DFT results

## K2CdI2F2 (space group #139)
r²SCAN+rVV10 results
convex hull distance ΔE_hull: 4 meV per atom
cohesive energy of the solid: 3.17 eV atom⁻¹
mass density: 4.39 g/cm³
energy of formation including the spin-orbit interaction: -2.039 eV atom⁻¹

## Hf2V3Si4 (space group P21/c)
DFT-r2SCAN results
elastic constant C44: 118 GPa
elastic constant C55: 116 GPa
elastic constant C66: 146 GPa
elastic constant C15: -3.0 GPa
elastic constant C25: -3.7 GPa
elastic constant C35: 2.2 GPa

## C8H15N3O3S (space group #2)
r²SCAN+rVV10 results
mean atomic volume: 8.9 Å³/atom

## Ta2Rh2Au (space group #127)
DFT-r2SCAN results
unscreened free-carrier plasma energy ħω_p: 3.88 eV
minimum Drude plasma frequency over polarization directions: 3.69 eV
position of the lowest plasmon resonance: 11.28 eV
percentage of solar radiation absorbed by an opaque slab: 44 %
light transmittance τv of a 10 nm layer: 23 %
hyperbolic bandwidth: 0.00 eV

## ScMg4Ag5 (space group P4/mmm)
DFT-r2SCAN results
ε2 at 3 eV excluding the intraband (Drude) term: 6.0
ε2 at 5 eV excluding the intraband (Drude) term: 3.1

## SrLaMg10 (space group #47)
DFT-r2SCAN results
formation energy from the elements: -0.07 eV atom⁻¹

## Pd5Te (space group C2/m)
DFT-r2SCAN results
elastic constant C44: 50.7 GPa
elastic constant C55: 50.1 GPa
elastic constant C66: 12.3 GPa
elastic constant C15: 23.0 GPa
elastic constant C25: 11.8 GPa
elastic constant C35: -43.8 GPa

## SrPdZnSb2 (space group #129)
DFT-r2SCAN results
optical absorption per unit volume of a small spherical particle in water between 400 and 700 nm: 13 μm²/μm³
optical absorption per unit volume of a small spherical particle in water between 700 and 1350 nm: 8.2 μm²/μm³

## Ir2AuIn4 (space group #166)
DFT-r2SCAN results
real part of the relative permittivity at 633 nm: -4.4
dielectric loss factor ε″ at 633 nm wavelength: 18

## Cs3TlCa2Cl9 (space group #164)
r²SCAN+rVV10 results
magnetic moment: 0.00 Bohr magnetons per atom

## Ca2Pt3GeSi4 (space group P-4m2)
DFT-r2SCAN results
mean Bader effective charge QB of Ca: 1.42 e
mean Bader effective charge QB of Pt: -1.85 e
mean Bader effective charge QB of Ge: -0.23 e
mean Bader effective charge QB of Si: 0.73 e

## CaIrP (space group #198)
DFT-r2SCAN results
modulus of elasticity in shear: 29.6 GPa
Young's modulus: 81.8 GPa
Poisson coefficient: 0.38
mass density: 7.40 g/cm³
incompressibility K: 113 GPa
universal anisotropy factor AU: 1.2

## Mn3Pd4Ge (space group I4/mmm)
DFT-r2SCAN results
local magnetic moment on Ge: -0.05 μB

## SrCu2BS4 (space group I-42m)
DFT-r2SCAN results
mean atoms-in-molecules (AIM) basin volume for Sr: 17.1 Å3
mean atoms-in-molecules (AIM) basin volume for Cu: 13.8 Å3
mean atoms-in-molecules (AIM) basin volume for B: 3.6 Å3
mean atoms-in-molecules (AIM) basin volume for S: 22.9 Å3

## SrCaRuO4 (space group I4mm)
DFT-r2SCAN results
Weiss constant θ: 311 K

## Ba2PH (space group #14)
r²SCAN+rVV10 results
Ba–H nearest-neighbor distance: 2.66 Å
Ba–P nearest-neighbor distance: 3.23 Å

## Sc6Ni5Ir (space group Cmmm)
DFT-r2SCAN results
K0: 125 GPa

## Sc2CoRh (space group #123)
DFT-r2SCAN results
unscreened free-carrier plasma energy ħω_p: 3.46 eV
position of the lowest plasmon resonance: 12.28 eV
−Re(ε)/Im(ε) at a wavelength of 633 nm: 0.06
percentage of solar radiation absorbed by an opaque slab: 45 %
light transmittance τv of a 10 nm layer: 31 %
hyperbolic bandwidth: 0.00 eV

## Ca3InSb2N (space group #71)
r²SCAN+rVV10 results
mean atomic volume: 24.5 Å³/atom

## TlBe2PuF8 (space group #2)
r²SCAN+U results
saturation magnetic polarisation Js: 0.33 T

## RhGa2Al6 (space group #189)
DFT-r2SCAN results
formation energy from the elements: -0.26 eV atom⁻¹

## CaAuIn3 (space group #107)
DFT-r2SCAN results
formation energy from the elements: -0.50 eV atom⁻¹

## Ag3CoF6 (space group Immm)
r²SCAN+U results
electron effective mass m*: 0.54 mₑ

## NaScGeTe3 (space group #11)
r²SCAN+rVV10 results
Ge–Te nearest-neighbor distance: 2.66 Å
Sc–Te nearest-neighbor distance: 2.90 Å
Na–Te nearest-neighbor distance: 3.16 Å